First-principles data

Co2PtTe4 [Fd-3m], neutral point defect Te_i, 28-atom cell, from the pure elements | PBEsol | defect formation energy: 2.89 eV
ZrTiMoCu [F-43m], neutral point defect Cu_Zr, 32-atom cell | PBEsol | density of states within about 0.4 eV of the Fermi level: 0.788 states/eV per atom
MgHg4Se5 [I-4m2], (100) surface, 4.3 Å film | PBEsol | calculated smallest direct gap: 1.232 eV
CuSn2S4 [Fd-3m], neutral point defect S_Cu, 28-atom cell | LDA | density of states within about 0.4 eV of the Fermi level: 0.265 states/eV per atom
Mg3ZnIn4As4Se4 [R3m] | r²SCAN | hole mass (harmonic mean over directions): 0.175 m_e | energy of mixing from ZnInAsSe and MgInAsSe in the R3m structure: 2.322 meV/atom
NbMo4 [I4/m], (100)-oriented surface, 7.1 Å film | r²SCAN+rVV10 | density of states within about 0.2 eV of the Fermi level: 0.986 states/eV per atom
Cs2LiSb [Cmcm], (010)-oriented surface, 13.1 Å film | HSE06 | calculated smallest direct gap: 0.434 eV
CdHgZn2Te4 [Cm], (010)-oriented surface, 8.8 Å film | HSE06 | mean distance to the nearest neighbour: 2.663 Å | distance between the film's outermost nuclei: 7.408 Å | shortest distance between two atoms: 2.586 Å
Ba5Sr2 [R-3m], (11-20)-oriented surface, 10.2 Å film | r²SCAN | work function: 2.43 eV
Pd2P [P31m], point defect Zn_Pd (11-fold site), 1 in 18 | LDA | density of states within about 0.4 eV of the Fermi level: 0.521 states/eV per atom
AsP [P2_1/m], point defect Pb_As, 1 in 16 | r²SCAN+D3(BJ) | density of states within about 0.4 eV of the Fermi level: 0.119 states/eV per atom
YAu3 [Pmmn] | optPBE-vdW | volume: 20.5 Å³ per atom
KNaRu2O6 [C2/c] | MACE-MPA-0 (machine-learned potential) (remark: not the ground state; doubtful: it relaxed to a cell whose proportions differ from the given one's by over 8%) | bulk modulus: 32 GPa
Ca6AuAg [I4/mmm] | PBEsol (remark: doubtful: it relaxed to a cell whose proportions differ from the given one's by over 8%) | density of states within about 0.4 eV of the Fermi level: 0.895 states/eV per atom
Ta8Sn [I4/mmm] | PBEsol | volume: 18.1 Å³ per atom
Ba4SbBr5 [C2/m], (110) surface, 19.0 Å film | r²SCAN+D3(BJ) | ionization potential: 3.98 eV